formula & case & theory & remark & result \\
\hline
bare tetragonal SrTiO3(001), SrO-ended & ordered monolayer of the phosphonic acid C6H7O3P (R-PO(OH)2 → RPO3H* + H*, R = phenyl, H* on a surface anion), packing density 2.2 molecules/nm², 2 per supercell & optB88-vdW on rev-vdW-DF2 geometries & this kind of calculation missed its lab check; such changes were mostly too negative; protons moved, so the layer isn't quite the equation's product; includes a rearrangement of the surface & coating-induced vacuum level shift without band bending 1.98 eV \\
bare β-Ga$_2$O$_3$(010) & ordered monolayer of the alcohol C8H18O (R-OH → RO* + H*, R = octyl, H* on a surface anion), packing density 1.46 molecules/nm², 1 per supercell & r²SCAN+rVV10 on rev-vdW-DF2 geometries & this kind of calculation missed its lab check; such changes were mostly too negative; includes a rearrangement of the surface & coating-induced vacuum level shift without band bending -0.53 eV \\
clean hexagonal La$_2$O$_3$(0001) & ordered monolayer of the phosphonic acid C12H27O3P (R-PO(OH)2 → RPO3H* + H*, R = dodecyl, H* on a surface anion), packing density 3.74 molecules/nm², 2 per supercell & r²SCAN+rVV10 on rev-vdW-DF2 geometries & this kind of calculation missed its lab check; such changes were mostly too negative; protons moved, so the layer isn't quite the equation's product; includes a rearrangement of the surface & coating-induced vacuum level shift without band bending -0.12 eV \\
pristine (110) surface of rutile GeO$_2$ & ordered monolayer of the phosphonic acid C12H27O3P (R-PO(OH)2 → RPO3H* + H*, R = dodecyl, H* on a surface anion), packing density 3.74 molecules/nm², 2 per supercell & BEEF-vdW on rev-vdW-DF2 geometries & this kind of calculation missed its lab check; sensitive to the slab's thickness; such changes were mostly too negative & coating-induced vacuum level shift without band bending -2.01 eV \\
bare Ta(110) & ordered monolayer of the carboxylic acid C3H6O2 (R-COOH → RCOO* + ½ H2, R = ethyl), 5.21 molecules per nm², 2 per cell & BEEF-vdW on rev-vdW-DF2 geometries & this kind of calculation missed its lab check; such changes were mostly too negative; a carboxylate has bent over, and binds through its carbon too & coating-induced work function change -1.17 eV \\
bare tetragonal W2N(001), of the β-Mo2N type & ordered monolayer of the thiol C12H26S (R-SH → RS* + ½ H2, R = dodecyl), 3.64 molecules per nm², 2 per cell & rev-vdW-DF2 & this kind of calculation missed its lab check; such changes were mostly too negative & coating-induced work function change -0.89 eV \\
bare Ir(111) & ordered monolayer of the carboxylic acid C11H5F17O2 (R-COOH → RCOO* + ½ H2, R = 1H,1H,2H,2H-perfluorodecyl), 3.14 molecules per nm², 2 per cell & BEEF-vdW on rev-vdW-DF2 geometries & this kind of calculation missed its lab check; such changes were mostly too negative & coating-induced work function change 0.20 eV \\
bare AlN(10-10) & ordered monolayer of the amine C8H19N (R-NH2 → RNH2*, R = octyl), 2.59 molecules per nm², 2 per cell & r²SCAN+rVV10 on rev-vdW-DF2 geometries & this kind of calculation missed its lab check; such changes were mostly too negative; protons moved, so the layer isn't quite the equation's product & coating-induced vacuum level shift without band bending -0.91 eV \\
bare Ni(111) & ordered monolayer of the thiol C6H6S (R-SH → RS* + ½ H2, R = phenyl), 3.85 molecules per nm², 2 per cell & BEEF-vdW on rev-vdW-DF2 geometries & this kind of calculation missed its lab check; such changes were mostly too negative; a ring has leant over, and binds through its carbons & coating-induced work function change -1.52 eV \\
clean monoclinic HfO$_2$(001) & ordered monolayer of the carboxylic acid C7HF5O2 (R-COOH → RCOO* + H*, R = pentafluorophenyl, H* on a surface anion), packing density 3.79 molecules/nm², 2 per supercell & r²SCAN+rVV10 on rev-vdW-DF2 geometries & this kind of calculation missed its lab check; such changes were mostly too negative; the surface may rebuild to a lower form; includes a rearrangement of the surface & coating-induced vacuum level shift without band bending -0.89 eV \\
hydroxylated α-Al$_2$O$_3$(0001) surface with 15.3 bridging OH groups per nm² & ordered monolayer of the aminosilane C15H33NSi (O-H* + R-SiMe2(NMe2) → O-SiMe2R* + HNMe2, R = undec-10-enyl), packing density 2.04 molecules/nm², 2 per supercell & optB88-vdW on rev-vdW-DF2 geometries & this kind of calculation missed its lab check; such changes were mostly too negative & coating-induced vacuum level shift without band bending 0.53 eV \\
pristine (110) surface of rutile SnO$_2$ & ordered monolayer of the alcohol C12H26O (R-OH → RO* + H*, R = dodecyl, H* on a surface anion), packing density 4.66 molecules/nm², 2 per supercell & rev-vdW-DF2 & this kind of calculation missed its lab check; sensitive to the slab's thickness; such changes were mostly too negative; protons moved, so the layer isn't quite the equation's product & coating-induced vacuum level shift without band bending -2.13 eV \\
bare Co(0001) & ordered monolayer of the alkyne C20H38 (R-C≡CH → RCC* + ½ H2, R = octadecyl), 5.44 molecules per nm², 2 per cell & rev-vdW-DF2 & this kind of calculation missed its lab check; such changes were mostly too negative & coating-induced work function change -1.43 eV \\
bare (111)-oriented rhodium surface & ordered monolayer of the sulfonic acid C8H18O3S (R-SO3H → RSO3* + ½ H2, R = octyl), packing density 4.02 molecules/nm², 1 per supercell & BEEF-vdW on rev-vdW-DF2 geometries & this kind of calculation missed its lab check; such changes were mostly too negative & coating-induced work function change -2.40 eV \\
clean monoclinic ZrO$_2$(001) & ordered monolayer of the thiol C4H10S (R-SH → RS* + H*, R = butyl, H* on a surface anion), packing density 3.73 molecules/nm², 1 per supercell & rev-vdW-DF2 & this kind of calculation missed its lab check; such changes were mostly too negative; the surface may rebuild to a lower form & coating-induced vacuum level shift without band bending -0.45 eV \\
pristine (110) surface of rutile TiO$_2$ & ordered monolayer of C6H6O (R-OH → RO* + H*, R = phenyl, H* on a surface anion), packing density 3.49 molecules/nm², 2 per supercell & r²SCAN+rVV10 on rev-vdW-DF2 geometries & this kind of calculation missed its lab check; sensitive to the slab's thickness; such changes were mostly too negative & coating-induced vacuum level shift without band bending -1.00 eV \\
bare (111)-oriented platinum surface & ordered monolayer of the thiol C7H8S (R-SH → RS* + ½ H2, R = benzyl), packing density 5 molecules/nm², 2 per supercell & rev-vdW-DF2 & this kind of calculation missed its lab check; such changes were mostly too negative & coating-induced work function change -2.27 eV \\
bare TiN(100) & ordered monolayer of the alcohol C4H10O (R-OH → RO* + ½ H2, R = butyl), 4.48 molecules per nm², 2 per cell & r²SCAN+rVV10 on rev-vdW-DF2 geometries & this kind of calculation missed its lab check; such changes were mostly too negative & coating-induced work function change 0.47 eV \\
unfunctionalized RuAl(110) & ordered monolayer of the phosphonic acid C4H11O3P (R-PO(OH)2 → RPO3* + H2, R = butyl), packing density 3.99 molecules/nm², 1 per supercell & optB88-vdW on rev-vdW-DF2 geometries & this kind of calculation missed its lab check; r2SCAN+rVV10's magnetism here may be an artefact; such changes were mostly too negative; noisy by about 0.05 eV & coating-induced work function change -1.31 eV \\
bare (100)-oriented copper surface & ordered monolayer of the amine C10H6F17N (R-NH2 → RNH2*, R = 1H,1H,2H,2H-perfluorodecyl), packing density 2.63 molecules/nm², 1 per supercell & optB88-vdW on rev-vdW-DF2 geometries & this kind of calculation missed its lab check; such changes were mostly too negative; noisy by about 0.05 eV & coating-induced work function change -0.99 eV \\
4H-SiC(0001), with one OH on each top Si atom & ordered monolayer of the aminosilane C16H37NSi (O-H* + R-SiMe2(NMe2) → O-SiMe2R* + HNMe2, R = dodecyl), packing density 2.04 molecules/nm², 1 per supercell & optB88-vdW on rev-vdW-DF2 geometries & this kind of calculation missed its lab check; on the hexagonally stacked one of this polytype's two terraces; such changes were mostly too negative; the uncoated slab has two close forms, which differ in work function & coating-induced vacuum level shift without band bending 0.06 eV \\
unfunctionalized TiC(100) & ordered monolayer of the amine C12H27N (R-NH2 → RNH2*, R = dodecyl), packing density 4.29 molecules/nm², 2 per supercell & rev-vdW-DF2 & this kind of calculation missed its lab check; such changes were mostly too negative & coating-induced work function change -2.30 eV \\
unfunctionalized GaN(10$\bar{1}$0) & ordered monolayer of the carboxylic acid C12H22O2 (R-COOH → RCOO* + H*, R = undec-10-enyl, H* on a surface anion), packing density 2.43 molecules/nm², 2 per supercell & BEEF-vdW on rev-vdW-DF2 geometries & this kind of calculation missed its lab check; such changes were mostly too negative & coating-induced vacuum level shift without band bending -1.06 eV \\
bare NiAl(110) & ordered monolayer of the carboxylic acid C13H23F3O2 (R-COOH → RCOO* + ½ H2, R = 12,12,12-trifluorododecyl), 4.33 molecules per nm², 1 per cell & r²SCAN+rVV10 on rev-vdW-DF2 geometries & this kind of calculation missed its lab check; such changes were mostly too negative & coating-induced work function change -0.57 eV \\
bare (0001)-oriented titanium surface & ordered monolayer of the phosphonic acid C4H11O3P (R-PO(OH)2 → RPO3H* + ½ H2, R = butyl), packing density 4.49 molecules/nm², 1 per supercell & r²SCAN+rVV10 on rev-vdW-DF2 geometries & this kind of calculation missed its lab check; r2SCAN+rVV10's magnetism here may be an artefact; such changes were mostly too negative; without spin, though the layer may be magnetic & coating-induced work function change -2.48 eV \\
Ge(100)-(2×1), with one H on each dimer atom & ordered monolayer of the alkene C14H25F3 (Ge-H* + R-CH=CH2 → Ge-CH2CH2R*, R = 12,12,12-trifluorododecyl), 3.13 molecules per nm², 2 per cell & BEEF-vdW on rev-vdW-DF2 geometries & this kind of calculation missed its lab check; such changes were mostly too negative & coating-induced vacuum level shift without band bending 0.36 eV \\
β-Si3N4(0001) with 6.0 OH and 6.0 NH per nm² & ordered monolayer of the silanetriol C11H24O3Si (O-H* + R-Si(OH)3 → O-Si(OH)2R* + H2O, R = undec-10-enyl), 2 molecules per nm², 1 per cell & rev-vdW-DF2 & this kind of calculation missed its lab check; such changes were mostly too negative; the silanes aren't cross-linked & coating-induced vacuum level shift without band bending -0.36 eV \\
bare (111)-oriented palladium surface & ordered monolayer of the carboxylic acid C11H5F17O2 (R-COOH → RCOO* + ½ H2, R = 1H,1H,2H,2H-perfluorodecyl), packing density 3.81 molecules/nm², 1 per supercell & rev-vdW-DF2 & this kind of calculation missed its lab check; r2SCAN+rVV10's magnetism here may be an artefact; such changes were mostly too negative & coating-induced work function change 0.80 eV \\
bare (111)-oriented aluminum surface & ordered monolayer of the phosphonic acid C2H7O3P (R-PO(OH)2 → RPO3H* + ½ H2, R = ethyl), packing density 3.63 molecules/nm², 1 per supercell & rev-vdW-DF2 & this kind of calculation missed its lab check; such changes were mostly too negative; a thicker slab binds a little more weakly & coating-induced work function change -1.66 eV \\
bare Ag(111) & ordered monolayer of the amine C4H11N (R-NH2 → RNH2*, R = butyl), 5.56 molecules per nm², 2 per cell & rev-vdW-DF2 & this kind of calculation missed its lab check; such changes were mostly too negative; not every molecule is bonded to the surface & coating-induced work function change -1.84 eV \\
bare ZrN(100) & ordered monolayer of the phosphonic acid C18H39O3P (R-PO(OH)2 → RPO3H* + ½ H2, R = octadecyl), 3.82 molecules per nm², 2 per cell & r²SCAN+rVV10 on rev-vdW-DF2 geometries & this kind of calculation missed its lab check; such changes were mostly too negative & coating-induced work function change 0.37 eV \\
diamond(111), with one H on each top C atom & ordered monolayer of the alkene C14H28 (C-H* + R-CH=CH2 → C-CH2CH2R*, R = dodecyl), 4.56 molecules per nm², 1 per cell & rev-vdW-DF2 & this kind of calculation missed its lab check; such changes were mostly too negative & coating-induced vacuum level shift without band bending -0.45 eV \\